DFT results

crystal, symmetry, system, functional, remark, result
the reaction WOCl4* → WCl4* + O* on Si-terminated tetragonal WSi2(112) precovered with 7.2 H per nm², -, 1.24 nm² cell, optB88-vdW//rev-vdW-DF2, "the same calculation in rev-vdW-DF2 missed its lab check on clean surfaces' barriers; the layer rearranges into a higher form than its reference, and a lower one may exist; DFT didn't follow the whole path", activation barrier from the adsorbed reactant 1.38 eV
GaSb (F-43m) at a substitutional Ge doping level of 2.7×10²⁰ cm⁻³ (Sb-site dopant fraction x = 1.56%), -, "periodic array of neutral dopants, at the undoped r2SCAN+rVV10 lattice, no spin-orbit coupling", TASK on r2SCAN geometries, not checked against measurements, energy of the conduction valley at L relative to the band edge (undoped host) 0.217 eV; change on doping in the energy of the conduction valley at L relative to the band edge 0.008 eV; energy of the conduction valley at 0.81 of the way from Γ to X relative to the band edge (undoped host) 0.670 eV; change on doping in the energy of the conduction valley at 0.81 of the way from Γ to X relative to the band edge 0.013 eV
VN, Fm-3m, cleavage on the (110) plane, r2SCAN, "this method missed its lab check; a lower magnetic state may have been missed; in r2SCAN the structure is unstable, or nearly so, even before it's strained; may depend on the slab's thickness; r2SCAN probably overstates the clean faces' magnetism; leaves out plastic flow and lattice trapping", Griffith mode-I fracture toughness (lowest over the crack front's directions) 1.16 MPa m^0.5; Griffith mode-I fracture toughness (highest over the crack front's directions) 1.21 MPa m^0.5
out-diffusion of H toward the Mo/Si-terminated t-MoSi₂(110) surface, -, "the most weakly bound atom of an adsorbed layer of 9.3 H atoms/nm² (5 per cell), with the others left on the surface, from its most stable site up to 2.15 Å deep to that on the surface", BEEF-vdW on rescaled rev-vdW-DF2 geometries, not checked against measurements, overall barrier (without zero-point energy) 0.24 eV
Al(CH₃CH(CH₂)CH₃)Cl₂* → Al(CH₃CH(CH₂)CH₃)Cl* + Cl* on the Al/Ru-terminated RuAl(110) surface, -, -, RPBE//rev-vdW-DF2, -, activation barrier from the adsorbed reactant 0.26 eV; energy of the transition state relative to the gas-phase reactant -0.72 eV
supported cluster of 5 manganese atoms on bare β-Si₃N₄(0001), -, lowest heaped or upright form, r2SCAN+rVV10, "an atom lies within the surface; the surface is metastable, as it has a lower form", shortest Mn-Mn distance within the cluster 2.62 Å; shortest distance to a surface N atom 2.00 Å; net Bader charge on the cluster 3.64 e; net Hirshfeld spin moment on the cluster 14.8 μB; adhesion energy against the free cluster frozen in this shape (positive if bound) 13.35 eV
reaction Hf(MeCp)2* → Hf(cyclo[C(CH2)CHCHCHCH])(MeCp)* + H* on Si-terminated HfSi(210) (axes b < c < a), -, -, harmonic transition-state theory on r2SCAN+rVV10//rev-vdW-DF2, "the same calculation in rev-vdW-DF2 missed its lab check on barriers; the barrier may be too low, as DFT didn't follow the whole path", log10 of the forward rate constant in s⁻¹ (200 °C) 2.8; log10 of the forward rate constant in s⁻¹ (300 °C) 4.5; log10 of the forward rate constant in s⁻¹ (400 °C) 5.8
NbC (niobium(IV) carbide), No. 225, "Ag_{Nb}, rich limits set by the pure elements or spontaneous vacancies, ignoring other compounds", optB86b-vdW on r2SCAN geometries, not checked against measurements, "solution energy (Nb-rich, Ag from bulk Ag) 4.72 eV; solution energy (C-rich, Ag from bulk Ag) 4.60 eV"
substitutional V on the Zr site in amorphous Zr₄₁Si₁₁N₄₈, -, mean over sites, RPBE on r2SCAN geometries, not checked against measurements; a learned potential made the glass; sites were chosen for an easy hop of the host's atom, binding energy to a neighbouring Zr vacancy (positive if they attract) -0.01 eV; barrier to hop into a neighbouring Zr vacancy 1.46 eV; activation energy of the vacancy hop relative to Zr's own (barrier difference less binding) -0.37 eV
Nb substituting for Rh at the Σ5 (310)[001] symmetric tilt grain boundary in CsCl-type RhAl, -, one solute atom per 0.84 nm², r2SCAN, not checked against measurements, segregation energy from a substitutional site in bulk RhAl (negative if bound) (most stable site) -1.79 eV
monoclinic gallia, -, "Li_{Ga}–Hf_{Ga}, charge +1, spin 1, on the Ga site with 4 O at a mean 1.84 Å and the Ga site with 6 O at a mean 2.00 Å, about C1 symmetry, nucleus: Ga with 4 O at 1.82 to 1.89 Å, 3.55 Å from the atom with the most spin", r2SCAN on HSE06 geometries, "the sign means little, as η is near 1", quadrupole coupling eQVzz/h of ⁶⁹Ga -21.6 MHz
product complex of the gas-phase silylation NiCp(NO) + SiH4 → Ni(SiH3)(NO) + CpH, -, singlet, ωB97M-V//ωB97X-D3(BJ), not checked against measurements; spin-contaminated, enthalpy at 298 K relative to the separated reactants 80.3 kJ/mol
clean GaN(10-10) with one Si atom substituted at the nearest same-type surface site not bonded to the reaction site, -, "reaction NH3(g) → NH2* + H* (dissociative adsorption; NH2 goes to the Ga atom and H to the N atom) at two bonded surface atoms (bare Ga and bare N), 1.32 nm² cell", r2SCAN+rVV10, not checked against measurements; the adsorbed state is at another site, adsorption energy before reaction (negative if bound) -1.97 eV
BH₃(a) → BH₂(a) + H(a) on the Pt(111) facet, -, -, harmonic transition-state theory on RPBE//rev-vdW-DF2, the saddle is mainly another motion than the bond's breaking; further bonds break past the saddle, "log10 of the forward rate constant in s⁻¹ (200 °C) 13.0; log10 of the forward rate constant in s⁻¹ (300 °C) 13.1; log10 of the forward rate constant in s⁻¹ (400 °C) 13.1; log10 of the backward rate constant in s⁻¹ (300 °C, per site at unit coverages) 11.2; log10 of the reaction probability per collision from the gas (300 °C) 0.0"
ZnO (zinc(II) oxide), -, "V_{O}–In_{Zn}, net spin 1 μB at charge +2 and 0 μB at charge +1", HSE06, one charge is never the lowest (negative U); the pair isn't bound at some charges; such energies were too low in their lab check, vertical emission energy if radiative (electron capture at charge +2) 1.06 eV; vertical photoionization energy (hole release from charge +2) 1.49 eV
gaseous Ge(dmae)2, -, name: bis(2-dimethylaminoethoxo)germanium, ωB97X-D3(BJ), -, Hirshfeld charge on the Ge atom 0.21 e; Hirshfeld charge on each 2-dimethylaminoethoxo ligand -0.11 e